Computed values

Task: estimate the r2SCAN+rVV10 result for TiVCo4Sn2 (space group #123) (remark: doubtful: it includes the strain energy of another functional's geometry).
Answer: energy of mixing from VCo2Sn and TiCo2Sn in the Fm-3m structure -3.902 meV/atom